Calculated properties

cubic boron arsenide (space group F-43m), P_As, neutral by DFT-r2SCAN → d_P–B (4 nearest B) 1.99 Å, P–B bond-stretching force constant (4 nearest B neighbours) 8.0 eV/Å²
amorphous In-Ga-Zn oxide (In:Ga:Zn = 2:2:1), O atom (bonded to 3 Ga; 3.27 Å from the defect) at interstitial H (charge +1; as a hydroxyl; nearest metals Ga at 2.4 Å, Zn at 2.6 Å, In at 2.7 Å, Ga at 2.8 Å and In at 2.9 Å) by HSE06 on r²SCAN geometries (remark: such values missed their lab check; a learned potential made the glass) → ¹⁷O QCC (C_Q) 4.97 MHz
the gas-phase reaction PbEt2 → PbHEt + C2H4 by ωB97M-V//PBE0-D3(BJ) (remark: not checked against measurements; the saddle lies below the separated products) → enthalpy of activation, ΔH‡, at T = 298 K for one step 99.3 kJ mol⁻¹, Gibbs free energy of activation at 298 K and 1 bar (one step) 103 kJ mol⁻¹, Gibbs free energy of activation at 500 K and 1 bar (one step) 103 kJ mol⁻¹, Gibbs free energy of activation at 700 K and 1 bar (one step) 104 kJ mol⁻¹
K–K pair (neutral atoms, isolated), lowest electronic state found by scalar-relativistic r²SCAN → energy of the highest occupied orbital at an internuclear distance of 1.1 Å -2.70 eV, energy of the highest occupied orbital at an internuclear distance of 1.2 Å -3.22 eV, energy of the highest occupied orbital at an internuclear distance of 1.3 Å -3.15 eV, energy of the highest occupied orbital at an internuclear distance of 1.4 Å -2.99 eV, energy of the highest occupied orbital at an internuclear distance of 1.5 Å -2.92 eV, energy of the highest occupied orbital at an internuclear distance of 1.6 Å -2.89 eV
electron-induced heterolytic cleavage HfF₂Cl₂ → HfF₂Cl⁺ + Cl⁻ in the gas phase by B2GP-PLYP-D3(BJ)//ωB97X-D3(BJ) (remark: not checked against measurements) → reaction threshold energy from thermochemistry at 0 K 9.73 eV
bare (111) face of copper, reaction HfI4 → HfI3* + I*, 0.88 nm² cell, gas at 10 Pa by transition-state theory on r²SCAN+rVV10 (remark: this method missed its lab check on sticking probabilities; the product can fall back, so it assumes a further step that takes 1 s) → lg(r_net / s⁻¹) per site, competing pathways excluded, T = 150 °C -0.8, lg(r_net / s⁻¹) per site, competing pathways excluded, T = 250 °C -0.6, lg(r_net / s⁻¹) per site, competing pathways excluded, T = 350 °C -0.4, lg(r_net / s⁻¹) per site, competing pathways excluded, T = 450 °C -0.3
gas-phase fragmentation of precursor ion [GeCl₂(OH₂)]⁻ (a loose complex) to product ion [GeCl₂]⁻ by neutral loss of H₂O by ωB97M-V//ωB97X-D3(BJ) (remark: not checked against measurements) → energy of dissociation at 0 K 0.44 eV
IGZO (InGaZnO₄) (space group P2/m), V_O–Hf_In pair, with its cations ordered, on the In site with 6 O neighbours at a mean 2.19 Å and the O site with 3 In + 1 Zn neighbours at a mean 2.12 Å, net spin 1 μB at charge +2 and 0 μB at charge +1, in a metastable form at charge +2 by HISS (remark: one charge is never the lowest (negative U); the pair isn't bound at some charges; such values missed their lab check) → reorganization energy in charge state +2, from the optimized geometry of charge state +1 1.43 eV, reorganization energy in charge state +1, from the optimized geometry of charge state +2 1.14 eV
CH₃CNCH₃* → CH₃CNCH₂* + H* on Ni/Si-terminated NiSi(111) by optB88-vdW//rev-vdW-DF2 (remark: the same calculation in rev-vdW-DF2 missed its lab check; the surface itself rearranges) → activation energy from the adsorbed reactant 1.42 eV
the gas-phase reaction BMe2(NHiPr) → BMe2(NH2) + propene by r²SCAN-D4//PBE0-D3(BJ) (remark: not checked against measurements) → reaction enthalpy ΔH_r at T = 298 K 71.0 kJ mol⁻¹
amorphous indium gallium oxide (In:Ga = 1:1 in atomic ratio) with interstitial oxygen, at a site where it rests at charge 0 as a peroxide ion, with O bonded to Ga at 1.93 Å, Ga at 1.94 Å, and O bonded to Ga at 1.98 Å, In at 2.15 Å, Fermi level at the conduction band minimum, against ½O2 by DFT-HSE06 (remark: a learned potential made the glass; not checked against measurements, and a related check on crystals missed; one site in one model; includes a lasting rearrangement of the glass) → formation energy at charge -2 -1.41 eV
cyclo[CH₂CH₂CH₂CH₂CH₂CH]* → cyclo[CH₂CH₂CH₂CH₂CHCH]* + H* on the Al-terminated (110) surface of Al₃Ti by harmonic transition-state theory on optB88-vdW//rev-vdW-DF2 (remark: the same calculation in rev-vdW-DF2 missed its lab check on barriers) → 200 °C forward rate constant, log10(k/s⁻¹) 1.2, 300 °C forward rate constant, log10(k/s⁻¹) 3.3, 400 °C forward rate constant, log10(k/s⁻¹) 4.8, log10 of the site-normalized backward rate constant in s⁻¹ at unit coverages, 300 °C 5.0